First-principles data

DFT-LDA gives Cs4Ag2TaNbSe8 [F222] a hole effective mass (harmonic mean over directions) of 1.307 m0.
r²SCAN+D4 gives Na2TlInF6 [R3, no. 146] (remark: doubtful) a hole effective mass (harmonic mean over directions) of 3.352 m0.
MS-B86bl gives ScKTe2 [P-42_1m, no. 113] a hole effective mass (harmonic mean over directions) of 0.441 m0.
DFT-LDA gives Ca4MgTe3S2 [Imm2, no. 44] a hole effective mass (harmonic mean over directions) of 0.479 m0.
GGA-PBEsol gives SrGa2SiN4 [I-42m, no. 121] a hole effective mass (harmonic mean over directions) of 1.191 m0, a polycrystalline shear modulus in the Voigt-Reuss-Hill approximation of 73.96 GPa, an isotropic Young's modulus in the Voigt–Reuss–Hill (VRH) scheme of 190.1 GPa, a C11 of 300.4 GPa and a C12 of 115.6 GPa.
DFT-LDA gives Cu2ZnTiS4 [I-42m] (remark: doubtful) a hole effective mass (harmonic mean over directions) of 3.354 m0.
r²SCAN gives BaSrCdP2 [Cmc2_1, no. 36] a hole effective mass (harmonic mean over directions) of 0.379 m0.
revTPSS gives cesium tantalate [R-3, no. 148] a hole effective mass (harmonic mean over directions) of 1.597 m0.
HSE12 gives tungsten triselenide [Pbcm, no. 57] a hole effective mass (harmonic mean over directions) of 0.844 m0.
PBEsol+D3(BJ) gives CsBeBr2Cl [Cmc21] (remark: doubtful) a hole effective mass (harmonic mean over directions) of 1.754 m0.
r²SCAN+rVV10 gives ScGe2SbSeS4 [Cm] a hole effective mass (harmonic mean over directions) of 0.259 m0.
r²SCAN predicts that Ga2Ge2O7 [C2/m, no. 12] has a hole effective mass (harmonic mean over directions) of 1.853 m0.
r²SCAN+D3(BJ)-ATM predicts that Rb2NbSeBr4Cl [I4mm, no. 107] (remark: doubtful) has a hole effective mass (harmonic mean over directions) of 1.251 m0.
AK13 predicts that Sc2YN3 [P2_1/m, no. 11] has a hole effective mass (harmonic mean over directions) of 0.396 m0.
N12 gives Na2HgSnSe4 [I-4, no. 82] a hole effective mass (harmonic mean over directions) of 0.495 m0.
GAM gives CuGaC4P4 [P-43m] a hole effective mass (harmonic mean over directions) of 1.303 m0.
GGA-PBEsol gives Ba3HfZr2O9 [P-3m1, no. 164] (remark: doubtful) a hole effective mass (harmonic mean over directions) of 1.225 m0.
PBEsol+SOC predicts that Rb2PoCl6 [Fm-3m] has a hole effective mass (harmonic mean over directions) of 2.040 m0, a polycrystalline shear modulus in the Voigt-Reuss-Hill approximation of 6.13 GPa, an isotropic Young's modulus in the Voigt–Reuss–Hill (VRH) scheme of 15.73 GPa, a C11 of 18.63 GPa and a C12 of 8.72 GPa.
HSE gives Au2Ga2Te3Se [C2, no. 5] (remark: doubtful: the gap is so narrow that the bands may be inverted) a hole effective mass (harmonic mean over directions) of 0.063 m0.
TASK gives Rb2TaSBr5 [I4mm, no. 107] (remark: doubtful) a hole effective mass (harmonic mean over directions) of 1.469 m0.
AM05 predicts that SrAg2SiSSe3 [P1, no. 1] has a hole effective mass (harmonic mean over directions) of 0.338 m0.
r²SCAN+rVV10 predicts that Mg2Mn2SeTe3 [P-4m2, no. 115] (remark: not the ground state) has a hole effective mass (harmonic mean over directions) of 0.622 m0 and a maximum atom-resolved spin moment of 4.528 μB.
DFT-LDA predicts that RbNa2P [Fm-3m, no. 225] has a hole effective mass (harmonic mean over directions) of 0.238 m0.
r²SCAN gives SrNbSbO6 [Cm, no. 8] (remark: doubtful) a hole effective mass (harmonic mean over directions) of 3.976 m0.
AM05 predicts that Ag2HfCl6 [R-3] (remark: doubtful) has a hole effective mass (harmonic mean over directions) of 2.176 m0.
r²SCAN+D4 gives K2MgCl2I2 [I4/mmm, no. 139] a hole effective mass (harmonic mean over directions) of 1.113 m0.
GGA-PBEsol predicts that Y2AgAuS4 [Pm, no. 6] has a hole effective mass (harmonic mean over directions) of 0.460 m0, a polycrystalline shear modulus in the Voigt-Reuss-Hill approximation of 11.48 GPa, an isotropic Young's modulus in the Voigt–Reuss–Hill (VRH) scheme of 32.55 GPa, a Γ-point frequency of the computational cell's topmost phonon branch of 328.7 cm^-1, a Poisson's ratio (Voigt–Reuss–Hill average) of 0.418 and a longitudinal sound velocity vl (polycrystalline) of 3.814 km s⁻¹.
GGA-PBEsol gives KGaSe2 [I-42d, no. 122] a hole effective mass (harmonic mean over directions) of 0.528 m0, a C11 of 63.36 GPa, a C12 of 23.23 GPa, a C13 of 18.66 GPa and a C33 of 22.27 GPa.
r²SCAN-L gives Sn2As2STe4 [P-3m1, no. 164] a hole effective mass (harmonic mean over directions) of 0.125 m0.
v2-sregTM predicts that Mg3ZnGe2O8 [R-3m, no. 166] (remark: doubtful) has a hole effective mass (harmonic mean over directions) of 1.410 m0.
GGA-PBEsol predicts that MgZnGeO4 [Imma, no. 74] has a hole effective mass (harmonic mean over directions) of 0.865 m0, a polycrystalline shear modulus in the Voigt-Reuss-Hill approximation of 80.65 GPa, an isotropic Young's modulus in the Voigt–Reuss–Hill (VRH) scheme of 207.8 GPa, a Γ-point frequency of the computational cell's topmost phonon branch of 686.3 cm^-1, a Poisson's ratio (Voigt–Reuss–Hill average) of 0.288 and a longitudinal sound velocity vl (polycrystalline) of 7.224 km s⁻¹.
DFT-LDA gives LuScNb2O8 [I-4m2, no. 119] a hole effective mass (harmonic mean over directions) of 1.360 m0.